1. trigonal ordered Cd0.5Hg0.5Te [P3m1]: MN12-SX theoretical largest Eg near the Fermi energy 0.579 eV, theoretical E_gap (HOMO-LUMO) 0.579 eV
2. tetragonal Rb2NiCl5 [I4mm]: HSE06 theoretical largest Eg near the Fermi energy 1.746 eV, theoretical E_gap (HOMO-LUMO) 1.746 eV, maximum spin magnetic moment on a single atom 0.965 Bohr magnetons
3. monoclinic K2AcBiTe4 [P2/m]: MACE-MPA-0 (machine-learned potential) E_form -1.08 eV atom⁻¹
4. hexagonal CaZnSn (10-10) [P6_3mc], 8.0-Å-thick slab: r2SCAN D(E) averaged from about 0.2 eV below to about 0.2 eV above EF 0.569 states/eV per atom
5. rhombohedral Sr3ZnPtO6 [R-3c], antimony atom occupying a platinum lattice site, sublattice concentration 1/4: PBEsol total spin moment per cell 0.926 Bohr magnetons, maximum spin magnetic moment on a single atom 0.231 Bohr magnetons
6. tetragonal FrTl2Cl3 [I4/mmm], neutral missing chlorine atom (next to 1 Fr and 5 Tl), simulation box of 30 atoms: HSE06 theoretical largest Eg near the Fermi energy 2.915 eV, theoretical E_gap (HOMO-LUMO) 0.738 eV, total spin moment per cell 1 Bohr magnetons, maximum spin magnetic moment on a single atom 0.115 Bohr magnetons
7. Hf2VN3 [P-3m1]: SevenNet-l3i5 (machine-learned potential) E_form -1.50 eV atom⁻¹
8. tetragonal ordered LaNi2Ge0.5Si1.5 [P-4m2], neutral germanium on the silicon site (4-fold site), supercell size: 30 atoms, reference: pure elements: SevenNet-l3i5 (machine-learned potential) ΔEf 0.14 eV
9. tetragonal V2Pt3 [I4/mmm], nickel atom occupying a platinum lattice site (next to 8 Pt and 4 V), sublattice concentration 1/15: PBEsol D(E) averaged from about 0.4 eV below to about 0.4 eV above EF 0.815 states/eV per atom
10. cubic LaAuCu4 [F-43m], silver atom occupying a gold lattice site, sublattice concentration 1/4: r2SCAN D(E) averaged from about 0.4 eV below to about 0.4 eV above EF 0.452 states/eV per atom
11. orthorhombic Ti5TaAl6 [Cmmm], neutral missing titanium atom (next to 8 Al, 1 Ta and 3 Ti), supercell size: 36 atoms, reference: pure elements: PBEsol ΔEf 2.23 eV
12. tetragonal Ta5Rh4Pt [P4/mmm]: PBEsol elastic tensor component C33 436.7 GPa, elastic tensor component C44 132.0 GPa, polycrystalline Poisson's ratio ν (Hill average) 0.327, polycrystalline P-wave velocity 4.963 km s⁻¹, polycrystalline shear wave velocity 2.516 km s⁻¹, Debye temperature from elastic wave velocities 336.9 K
13. tetragonal Tl2MnSiSe4 (100) [I-42m], 7.9-Å-thick slab: vdW-DF-cx (remark: not the ground state) VBM depth below vacuum 5.33 eV
14. Nb8W2Mo [C2/m]: MACE-MPA-0 (machine-learned potential) E_form -0.04 eV atom⁻¹
15. tetragonal TiPd2 [I4/mmm], lithium atom occupying a palladium lattice site, sublattice concentration 1/18: PBEsol D(E) averaged from about 0.4 eV below to about 0.4 eV above EF 0.637 states/eV per atom
16. hexagonal barium disilicide (10-11) [P6/mmm], 8.7-Å-thick slab: r2SCAN+SOC (remark: doubtful: the reference from which the result counts may be unsound) surface energy σ 0.40 J/m²